When In3GaAs3Sb (Cm, no. 8) is calculated with DFT (PBEsol), the modulus of rigidity (Hill average) is 27.43 GPa, the aggregate Young's modulus Y (VRH) is 70.47 GPa, the Voigt-Reuss-Hill Poisson ratio ν_VRH is 0.285, the Vickers hardness HV from an empirical formula is 4.142 GPa, the polycrystalline longitudinal sound velocity is 4.036 km s⁻¹ and the polycrystalline transverse sound velocity is 2.215 km s⁻¹. We ran HISS on SnPdRhHf (F-43m, no. 216) (remark: without LO-TO splitting) and found that its highest Γ-point phonon frequency is 158 cm^-1.